Calculated properties

- hexagonal BaSr (space group P6$_3$/mmc, hexagonal), neutral interstitial N atom, Ba-rich environment, 36 atoms per supercell: DFT-PBEsol formation enthalpy -1.35 eV
- tetragonal Y$_2$InSn$_2$ (space group P4/mbm, tetragonal): hybrid DFT (HSE06) DOS within ~0.4 eV of E$_F$ 0.422 states/eV per atom
- B33 HfPt, neutral Pt vacancy defect, supercell size: 24 atoms: r2SCAN+SOC DOS within ~0.4 eV of E$_F$ 0.530 states/eV per atom
- trigonal CoAuCu$_4$Sn$_6$(10$\bar{1}$0) surface (space group P$\bar{3}$m1, trigonal), 7.1 Å thick film: DFT-PBEsol surface energy σ 1.02 J m⁻²
- orthorhombic Cs$_2$LiMnO$_4$ (space group Cmc2$_1$, orthorhombic): hybrid DFT (HSE06) a-axis lattice constant 5.991 angstrom, b-axis length 12.27 angstrom, lattice parameter c 8.206 angstrom
- orthorhombic Ti$_2$Ga (space group Cmcm, orthorhombic), Hf substituting for Ti (next to 6 Ga and 6 Ti), 6.25% Hf doping: hybrid DFT (HSE06) DOS within ~0.4 eV of E$_F$ 0.563 states/eV per atom
- monoclinic Cd$_5$ZnO$_6$ (space group C2/m, monoclinic): DFT (r2SCAN) minimum atomic pair distance r$_{min}$ 2.147 angstrom
- monoclinic Sc$_3$SeTe$_2$ (space group C2/m, monoclinic): DFT (r2SCAN) a-axis lattice constant 7.007 angstrom, b-axis length 12.38 angstrom, lattice parameter c 4.072 angstrom, density 5.416 g/cm³, average nearest-neighbor distance 2.766 angstrom, average nearest-neighbor distance around Te (CN = 6) 2.982 angstrom
- Bi2O2ClBr (space group P4mm), sheet, 2 layers: HSE06@PBE calculated E$_{gap}$ 3.33 eV
- monoclinic germanium(IV) oxide (GeO$_2$) (space group C2/m, monoclinic): hybrid DFT (HSE06) a-axis lattice constant 13.63 angstrom, b-axis length 2.861 angstrom, lattice parameter c 4.503 angstrom, density 5.940 g/cm³, average nearest-neighbor distance 1.881 angstrom, conventional-cell β 92.48 deg [expt.: GeO2 (tetragonal, P42/mnm): density 6.24 g/cm³]
- hexagonal zirconium(IV) telluride (ZrTe$_2$) (space group P6$_3$mc, hexagonal), As substituting for Te (site 2 of 2), 1 of 16 replaced: DFT (LDA) (remark: doubtful: it includes the strain energy of another functional's geometry) substitution energy 0.71 eV
- tetragonal YSc$_2$InN (space group P4/mmm, tetragonal), neutral Y-on-Sc antisite defect, supercell size: 30 atoms: hybrid DFT (HSE06) DOS within ~0.4 eV of E$_F$ 0.395 states/eV per atom
- hexagonal KCdCO$_3$F (space group P$\bar{6}$c2, hexagonal), neutral Cd vacancy defect, 42-atom supercell, referenced to the pure elements: hybrid DFT (HSE06) (remark: doubtful: it includes the strain energy of another functional's geometry) formation enthalpy 6.51 eV
- orthorhombic EuZnAl$_3$ (space group F222, orthorhombic): DFT (r2SCAN) total magnetic moment per atom 1.39 μB/atom
- rhombohedral Cu$_{17}$In$_2$ (space group R$\bar{3}$m, rhombohedral), Pd substituting for Cu (14-fold site), 1 of 34 replaced: DFT (r2SCAN) DOS within ~0.4 eV of E$_F$ 0.329 states/eV per atom
- Co2As (space group P-62m), P substituting for As (site 1 of 2), 1 in 9: DFT-PBEsol a-axis lattice constant 5.890 angstrom, lattice parameter c 3.438 angstrom, mean distance between the dopant and its 9 nearest neighbours 2.245 angstrom, relative variation of the volume per atom -1.387 %
- monoclinic SiGe (space group P2$_1$, monoclinic): DFT-PBEsol average nearest-neighbor distance around Ge (CN = 4) 2.460 angstrom
- hexagonal Sr$_2$PdCuAs$_2$(11$\bar{2}$0) surface (space group P$\bar{6}$m2, hexagonal), 8.4 Å thick film: hybrid DFT (HSE06) calculated E$_{gap}$ 0.00 eV
- HgZnS2 (space group P-4m2), Cd substituting for Hg, 1 in 8: hybrid DFT (HSE06) (remark: doubtful: it includes the strain energy of another functional's geometry) substitution energy -1.08 eV
- trigonal AgZn$_7$Ga$_4$ (space group P$\bar{3}$m1, trigonal): DFT-PBEsol DOS within ~0.4 eV of E$_F$ 0.306 states/eV per atom
- orthorhombic MgCdZnTe$_3$(010) surface (space group Imm2, orthorhombic), 4.5 Å thick film: DFT (LDA) calculated E$_{gap}$ 2.34 eV
- tetragonal YGe(001) surface (space group I4$_1$/amd, tetragonal), 21.3 Å thick film: hybrid DFT (HSE06) DOS within ~0.2 eV of E$_F$ 0.563 states/eV per atom
- rhombohedral Rh$_3$Te$_8$ (space group R$\bar{3}$, rhombohedral), Br substituting for Te (4-fold site), 1 of 24 replaced: DFT (r2SCAN) DOS within ~0.4 eV of E$_F$ 0.298 states/eV per atom
- tetragonal Ni$_2$GaO$_4$ (space group I4$_1$/amd, tetragonal): hybrid DFT (HSE06) maximum site-projected spin moment 1.475 Bohr magnetons
- tetragonal Fr$_2$NiH$_4$ (space group I4/mmm, tetragonal): hybrid DFT (HSE06) calculated E$_{gap}$ 2.51 eV
- NaGeBiTe3 (space group P3m1): DFT (r2SCAN) volume per atom 31.1 Å3/atom
- Ba2IrPt3Ge4 (space group P-4m2), Sr substituting for Ba, 1 in 8: BEEF-vdW DOS within ~0.4 eV of E$_F$ 0.565 states/eV per atom
- tetragonal PdCuAl$_2$ (space group P4/mmm, tetragonal), Co substituting for Cu, 1 of 8 replaced: DFT (r2SCAN) (remark: doubtful) substitution energy -0.29 eV
- trigonal Al$_4$PAsSb$_2$(11$\bar{2}$0) surface (space group P3m1, trigonal), 6.2 Å thick film: optB88-vdW electron affinity (EA) 4.47 eV
- trigonal Nb$_2$Si$_3$C$_5$ (space group P3m1, trigonal), Ge substituting for C (site 3 of 5), 1 of 20 replaced: hybrid DFT (HSE06) substitution energy 3.08 eV
- Nb3Ru4Cu (space group I4/mmm), neutral Cu-on-Nb antisite (14-fold site), 32-atom cell: DFT (r2SCAN) DOS within ~0.4 eV of E$_F$ 0.428 states/eV per atom
- hexagonal EuGaGe (space group P6$_3$/mmc, hexagonal), neutral Eu interstitial, supercell size: 36 atoms: DFT-PBEsol degree of spin polarisation around E$_F$ 88.46 %, total spin moment per cell 89.55 Bohr magnetons, maximum site-projected spin moment 6.744 Bohr magnetons